Calculated properties

Crystal; Symmetry; System; Theory; Remark; Result; experiment
GeSi7; #160; -1% biaxial strain in the (0001) plane; LDA; -; out-of-plane strain ε⊥ for the (0001) orientation 0.444 %; -
GaYN2; R3m; -; PBEsol; -; total (electronic + ionic) dielectric constant 14.0; -
Al2SbAs; #115; P222 order; HSE06; doubtful: it includes the strain energy of another functional's geometry; relative energy vs. P-4m2 ordering -0.002 meV/atom; -
Sc2O2Se; #139; -; PBEsol; -; calculated minimum direct band gap 2.010 eV; -
pyrochlore In2Ge2O7; -; -1% biaxial strain in the (001) plane; LDA; -; electron effective mass 0.22 mₑ; -
ZrHfO4; P-4m2; +2% biaxial strain in the (001) plane, other dimensions held; PET-MAD-S 1.6 (machine-learned potential); without LO-TO splitting; highest optical phonon frequency at Γ 629 cm⁻¹; -
Zr-V-W-Mo compound Zr2V3W4Mo; #35; -; LAK; -; calculated Eg 0.00 eV; -
tantalum oxide Ta2O5; #55; -; MACE-MPA-0+D3(BJ) (machine-learned potential); doubtful: it relaxed to a cell whose proportions differ from the given one's by over 8%; formation energy per atom -2.91 eV/atom; Ta2O5 (phase not stated): formation enthalpy = -2091.6 kJ/mol (298 K)
molybdenum sulfide MoS2; -; sheet; GFN1-xTB (tight binding); -; calculated Eg 1.24 eV; -
InBAsSb; R3m; -; PBE; -; formation energy per atom 0.22 eV/atom; -
platinum nickel germanide PtNiGe2; #26; +2.4% uniaxial strain along [010]; PET-OMat-S (machine-learned potential); -; "energy relative to the unstrained structure 2.859 meV/atom; applied uniaxial stress (σ > 0 for tension) 2.418 GPa"; -
Cd6S2SeTe3; #8; +2% biaxial strain in the (001) plane, other dimensions held; HSE06@PBE; -; calculated minimum direct band gap 1.283 eV; -